Simulation summary

## amorphous SiO2 with 4.1 OH/nm², reaction O-H* + Ru(EtCp)2 → O-Ru(EtCp)* + EtCpH (Ru(EtCp)2 = bis(ethylcyclopentadienyl)ruthenium) at a full inhibitor layer of CF3COOH (bound by CF3COOH + OH* → C2O2F3* + H2O; 3.4 per nm²), less one molecule per cell,, lateral cell area 1.45 nm², under 10 Pa of gas
transition-state theory on r²SCAN+rVV10 results
remark: not checked against measurements; an unconfirmed saddle; one patch of a glass that a learned potential made; the slab has a lower form; with estimated vibrations
Arrhenius activation energy of the surface reaction starting from the adsorbed state at 250 °C: 2.52 eV
log₁₀ of the Arrhenius prefactor for the surface reaction starting from the adsorbed state, in s⁻¹, at 250 °C: 11.1
log10[k(250 °C)/s⁻¹] for the adsorbed precursor state reacting: -13.2
log10(k_rev/s⁻¹) at 250 °C: 7.2
log10 of the reactive sticking probability at 250 °C: -24.4

## Al3Zr in I4/mmm, tetragonal, Cl substituting for Zr in an off-center position, Al3Zr-type structure
LAK + defect scattering theory results
remark: not checked against measurements
orientationally averaged specific residual resistivity (dilute limit): 54.8 μΩ cm per at.%

## ZrO2 in the polar orthorhombic Pca2_1 phase, (011) thin film under +1% biaxial strain
PBEsol results
remark: not checked against measurements
theoretical band gap Eg: 3.84 eV

## dissociative (e,2e) ionization of gas-phase Mo(CO)2(NO) to CO⁺ and neutral Mo(CO)(NO)
PBE0-D3(BJ)//ωB97X-D3(BJ) results
remark: not checked against measurements; a ground state's spin is unsure
0 K thermochemical limit for the reaction: 15.79 eV

## amorphous InGaZnO4 (cooled at 270 K/ps), O atom (bonded to 1 In and 3 Zn at 2.05 to 2.11 Å), defect-free, quenched sample 7
r2SCAN results
remark: such values missed their lab check; a learned potential made the glass
¹⁷O quadrupole coupling constant (C_Q): -3.90 MHz
EFG tensor asymmetry: 0.75

## gas-phase reaction IrCl3 + SiH4 → IrHCl2 + SiH3Cl
r²SCAN-D4//PBE0-D3(BJ) results
remark: not checked against measurements
ΔH_rxn at 298 K: -93.4 kJ/mol

## CuAl in C2/m, monoclinic, cobalt dopant on an aluminum site, the 4i Al position whose shortest interatomic distance is 2.50 Å, to Cu, lattice parameter β = 125°
r²SCAN + defect scattering theory results
remark: not checked against measurements; the functionals differ widely
orientationally averaged specific residual resistivity (dilute limit): 5.76 μΩ cm per at.%
a-axis residual resistivity per atomic percent in the dilute limit: 6.28 μΩ cm per at.%
residual resistivity increase per at.% of defects along [010], dilute limit: 5.65 μΩ cm per at.%
c-axis residual resistivity per atomic percent in the dilute limit: 5.06 μΩ cm per at.%

## amorphous Al2O3 film on amorphous InGa3Zn2O8, O atom (bonded to 1 H at 0.98 Å and 2 Al at 1.78 to 1.87 Å; bonded to the added H; 2.4 Å into the amorphous Al2O3 from the interface) at an O vacancy with added 2 H (charge +4; 1.1 Å into the amorphous Al2O3 from the interface) in a stack
HSE06 ΔSCF results
remark: atoms' shifts narrowly missed their lab check; one small model of the interface; includes a wider rearrangement of the stack; atoms move off their sites; the passivant doesn't stay bonded at the defect; includes this model's interface dipole
ΔEB(O 1s) referenced to the average line position inside the a-InGa3Zn2O8 layer without the defect: 3.60 eV

## Pt in Fm-3m, O trapped at a vacancy, O next to 3 Pt
r2SCAN results
remark: run without spin, though r2SCAN would give the crystal moments; rough, from a coarse k-mesh
relaxation volume: 1.2 Å³

## wurtzite-type AlN with Y substituting 25% of the cations in c-axis-oriented columns, fully relaxed Al36Y12N48 supercell
r²SCAN+rVV10 results
static dielectric constant perpendicular to c at fixed strain: 10.11
εzz (static, z ∥ c) at constant strain: 11.88

## bare Ru(0001), reaction HfCp(NMe2)3 → Hf(C5H5)(NMe2)2* + NMe2* (HfCp(NMe2)3 = (cyclopentadienyl)tris(dimethylamido)hafnium) at a full inhibitor layer of 1,2,4-triazole (bound by triazole → C2H3N3*; 3.8 per nm²), 1.57 nm² cell, gas at 10 Pa
transition-state theory on rev-vdW-DF2//r²SCAN+rVV10 results
remark: not checked against measurements; a structure isn't fully relaxed; from a constrained structure, not a true saddle; the inhibitors move aside, over an unknown barrier; with estimated vibrations
log10[k(250 °C)/s⁻¹] for the adsorbed precursor state reacting: -18.0

## Y/Mo co-doped tetragonal ZrO2 (P42/nmc) with 12.5% Y and 6.25% Mo on the cation sites, zero stress, one Zr26Y4Mo2O64 special quasirandom structure (SQS)
r²SCAN+rVV10 results
remark: not checked against measurements; the tetragonal cell is distorted, and is tetragonal only on average
Hill bulk modulus, BH: 178 GPa
VRH shear modulus: 64 GPa

## a-In–Ga–Zn–O with cation ratio In:Ga:Zn = 2:1:1, O atom (bonded to 4 In; 3.13 Å from the defect) at an O vacancy (charge +2; the missing O was bonded to 2 In and 1 Zn; nearest metals In at 2.2 Å, Zn at 2.4 Å, In at 2.4 Å, In at 3.1 Å and Zn at 3.2 Å)
r2SCAN results
remark: such values missed their lab check; a learned potential made the glass
¹⁷O quadrupole coupling constant (C_Q): -1.89 MHz
EFG tensor asymmetry: 0.78

## substitutional Hf at the Al site 4.2 Å below the Al/Ni-terminated NiAl(110) surface
BEEF-vdW on rescaled rev-vdW-DF2 geometries results
remark: the same calculation in rev-vdW-DF2 missed its lab check on pure metals
E_sub (Hf replacing Al, solid Hf and Al as references): 0.81 eV

## Si(100)-(2×1) with one F on each dimer atom and adsorbed HCl, coverage 0.85 × 10¹⁴ cm⁻², molecular state
r²SCAN+rVV10 results
remark: not checked against measurements
adsorption energy E_ads (negative = exothermic): -0.24 eV

## ferroelectric orthorhombic HfO2, interstitial hydrogen complexed with interstitial hydrogen, charge 0, C1 symmetry, local vibrational mode: the highest of 4, mainly a stretch of H-H
r2SCAN results
remark: the neighbours' giving way would lower it by roughly 1%
single-mode anharmonic fundamental ν01: 3961 cm⁻¹
first overtone ν02 (anharmonic): 7683 cm⁻¹
anharmonically corrected fundamental band position after exchange of both H for D: 2853 cm⁻¹
anharmonic H/D frequency ratio: 1.389
anharmonic frequency shift relative to the harmonic value: -5.7 %

## gas-phase dissociative electron attachment e⁻ + Ru(acac)(cod) → Ru(cod)⁻ + acac, acac: acetylacetonato, cod: 1,5-cyclooctadiene
r²SCAN-D4//ωB97X-D3(BJ) results
remark: not checked against measurements
0 K thermochemical limit for the reaction: 4.13 eV

## gaseous P(vinyl), name: vinylphosphorus
ωB97M-V//ωB97X-D3(BJ) results
ΔE_relax (cation, neutral geometry → rearranged cation geometry): -0.65 eV

## AlH2 adsorbed on Rh(111)
optB88-vdW//rev-vdW-DF2 results
remark: the same calculation in rev-vdW-DF2 missed its lab check; a bond is so stretched that an adsorbate may be little more than its pieces
ΔEf vs. Al(s) and H2(g): -1.96 eV

## the reaction CH3CHCH2* → CH2CHCH2* + H* on Mo(111)
RPBE//rev-vdW-DF2 results
remark: not checked against measurements
energy change of the surface reaction, each species adsorbed on its own: -0.27 eV

## TiPtSi in Pnma, orthorhombic, r2SCAN cell and atomic positions, with c > a > b
LAK results
G/A (ballistic) across (111): 0.0820 ×10¹⁵ S/m²

## electron-induced dipolar dissociation of gaseous Ni(CO)(PF3) into Ni(CO)⁺ and PF3⁻
B2GP-PLYP-D3(BJ)//ωB97X-D3(BJ) results
remark: not checked against measurements; the double hybrid and the other functionals disagree
0 K thermochemical limit for the reaction: 10.78 eV

## gas-phase reaction Si(OH)(OMe)3 → Si(OMe)3 + OH
a collision-limit estimate on ωB97M(2)//PBE0-D3(BJ) results
remark: not checked against measurements
log10 of an upper bound on the high-pressure rate constant in s⁻¹ at 200 °C: -45.3
log10 of an upper bound on the high-pressure rate constant in s⁻¹ at 300 °C: -34.3
log10 of an upper bound on the high-pressure rate constant in s⁻¹ at 400 °C: -26.5

## rhombohedral BaTiO3 in R3m, B on O's site
r2SCAN results
remark: the spin is unsure
number of unpaired electrons in the +5 charge state: 0.0
number of unpaired electrons in the -2 charge state: 1
number of unpaired electrons in the -3 charge state: 0.0
B local moment for q = -2 (PAW sphere): 0.26 Bohr magnetons

## the gas-phase dissociative ionization e⁻ + MoO2Cl(NMe2) → MoOCl(NMe2) + O⁺ + 2 e⁻
B2GP-PLYP-D3(BJ)//ωB97X-D3(BJ) results
remark: not checked against measurements; a ground state's spin is unsure
0 K thermochemical limit for the reaction: 20.54 eV

## 4H-SiC in P63mc, hexagonal, titanium dopant on a silicon site, 4H polytype, charge -1, spin 1/2, on the quasi-cubic site of Si, about C1 symmetry, nucleus: C with 3 Si at 1.84 to 1.85 Å and 1 Ti at 2.12 Å, 2.12 Å from the atom with the most spin
DD-PBE0 on HSE06 geometries results
remark: not fully relaxed; sensitive to the k-mesh
isotropic HFCC for ¹³C: -13.6 MHz
anisotropic ¹³C HFC A_aniso (A∥ = A_iso + 2A_aniso): -0.81 MHz
Voronoi atomic spin population ρ: 0.019 electrons

## *N2O → *NO + *N over Cu(111)
RPBE//rev-vdW-DF2 results
remark: not checked against measurements
energy change of the surface reaction, each species adsorbed on its own: 1.51 eV

## fluorinated β-Ga2O3(010), with 2.9 terminal F and 8.7 bridging F per nm², surface Ga atom (bonded to 5 O and F; 2.9 Å below the surface's top heavy atom; one of 4 alike)
r²SCAN ΔSCF on r²SCAN+rVV10 geometries results
remark: its lab check passed, but had no case like this; the surface is metastable, as it has a lower form
binding energy offset of the gallium 2p3/2 photoemission peak from the substrate's own peak: 0.07 eV
initial-state component of the Ga 2p3/2 binding energy shift with respect to the substrate line: -0.13 eV
final-state relaxation term in BE(Ga 2p3/2) − BE(substrate Ga 2p3/2): 0.20 eV

## In-Zn-O in the amorphous phase (In:Zn at. ratio 1:5), Zn atom (bonded to 4 O; 3.57 Å from the defect) at interstitial H (charge -1; as H on metal; nearest metals Zn at 1.7 Å, Zn at 1.9 Å, Zn at 2.3 Å, Zn at 2.6 Å and Zn at 3.1 Å)
LAK on r²SCAN geometries results
remark: such values missed their lab check; a learned potential made the glass; usually not the lowest form at this charge
QCC C_Q for Zn-67: 24.5 MHz

## dissociation of [Ti(H2O)6]³⁺ into [Ti(OH)(H2O)5]²⁺ and H⁺ in water
PBE0-D3(BJ)/SMD//B3LYP-D4 with 12 explicit outer waters results
remark: the same calculation in ωB97M-V/SMD missed its lab check; the method's mean absolute error on like measurements is 2.2 log units
acid ionization constant (pK_a) at 25 °C: 0.3

## a-In–Ga–Zn–O with cation ratio In:Ga:Zn = 1:3:6, O atom (neighbours Ga at 1.85 Å (which has 4 O), Ga at 1.85 Å (4 O), Zn at 2.02 Å (3 O); 3.46 Å from the defect) at an O vacancy (charge 0; the missing O was bonded to 1 Ga and 2 Zn; nearest metals Ga at 1.5 Å, Zn at 1.6 Å, Zn at 2.6 Å, Ga at 2.9 Å and Zn at 3.7 Å), broadened by 1 eV, energy scale aligned to the experimental peak of ZnO
r²SCAN with a full core hole results
remark: not checked against measurements; a learned potential made the glass; includes a lasting rearrangement of the glass
O K-edge absorption cross section at the 1st of 4 peaks: 0.86 Mb
σ_abs at O K-edge peak 2 of 4: 1.13 Mb
oxygen K-edge X-ray absorption cross section at peak 3 of 4: 0.42 Mb
cross section at the 4th of 4 maxima in the O K-edge XANES: 0.38 Mb

## gaseous SiMe2(OSiMe3), name: dimethyl(trimethylsiloxo)silicon
ωB97M-V without VV10//ωB97X-D3(BJ) results
remark: not checked against measurements
static isotropic electronic polarizability α_iso: 18.1 Å³